LiLaCdAs₂ (P3̄m1) | r²SCAN | volume: 24.1 Å³/atom